{"formula": "ScLuO3", "sg": "P3m1, no. 156", "xc": "PBE", "ΔHf [eV atom⁻¹]": -3.52}
{"formula": "InTe", "case": "sheet, bilayer, 0° twist, Te atop In", "xc": "HSE06", "theoretical lowest direct bandgap [eV]": 1.671}
{"formula": "MgZnCd2Te4", "sg": "Pmm2, no. 25", "case": "superlattice, 2/2 stacking", "xc": "PBEsol", "hole effective mass (harmonic mean over directions) [m_e]": 0.207}
{"formula": "Mn2Pt3Ni3", "sg": "Pmmm, no. 47", "xc": "PBE", "density of electronic states g(E) within roughly 0.4 eV on either side of the Fermi level [states/eV per atom]": 0.901, "degree of spin polarisation around EF [%]": 18.15, "maximum local spin moment [μB]": 3.375}
{"formula": "ordered Zr0.5Ti0.5Se2", "sg": "P-3m1, no. 164", "case": "superlattice, 1/1 stacking", "xc": "r2SCAN", "theoretical band gap [eV]": 0.00}
{"formula": "ZrTaGe2", "sg": "Pmmm, no. 47", "xc": "PBEsol", "density of electronic states g(E) within roughly 0.4 eV on either side of the Fermi level [states/eV per atom]": 0.499}
{"formula": "ScVGe2", "sg": "Pmn2_1, no. 31", "xc": "PBE", "mean atomic volume [Å3/atom]": 16.8}
{"formula": "ordered GaSb0.5As0.5", "sg": "Pmn2_1, no. 31", "case": "superlattice, 4/4 stacking", "xc": "PBEsol", "mean atomic volume [Å3/atom]": 25.5}
{"formula": "ScInN2", "sg": "P3m1", "case": "1 + 1 superlattice", "xc": "PBEsol", "relative permittivity εr (electronic contribution, averaged over directions)": 6.932, "directionally averaged long-wavelength refractive index": 2.633}
{"formula": "behierite (BTaO4)", "xc": "PBEsol", "lattice parameter a [angstrom]": 6.221, "length of lattice vector c [angstrom]": 5.484, "calculated density [g/cm^3]": 8.004, "nearest-neighbor distance averaged over all atoms [angstrom]": 1.566, "mean nearest-neighbour (NN) distance of tantalum for a coordination number of 8 [angstrom]": 2.069, "observed": "a = 6.213, c = 5.486 Å (zircon type), density 7.86 g/cm³ (behierite)"}
{"formula": "CoCuAs2P2", "sg": "P-1, no. 2", "case": "superlattice, 2/2 stacking", "xc": "PBEsol", "theoretical band gap [eV]": 0.00}
{"formula": "Ru4Zn2SnGe", "sg": "P4/mmm", "case": "1 + 1 superlattice", "xc": "PET-OMat-S (machine-learned potential)", "ΔHf [eV atom⁻¹]": -0.01}
{"formula": "SnGeS2Se2", "sg": "P3m1", "case": "2 + 2 superlattice", "xc": "PET-MAD-S 1.6+D3(BJ) (machine-learned potential)", "ΔHf [eV atom⁻¹]": -0.36}
{"formula": "WN", "sg": "P6_3/mmc, no. 194", "xc": "r2SCAN", "density of electronic states g(E) within roughly 0.4 eV on either side of the Fermi level [states/eV per atom]": 0.304}
{"formula": "GeScSbSe4", "case": "sheet", "xc": "LDA (VWN)", "remark": "doubtful: the gap is so narrow that the bands may be crossed or inverted", "theoretical lowest direct bandgap [eV]": 0.142}
{"formula": "TaNbMo2As4", "sg": "P-1, no. 2", "case": "superlattice, 2/2 stacking", "xc": "PET-MAD-S 1.6 (machine-learned potential)", "ΔHf [eV atom⁻¹]": -0.46}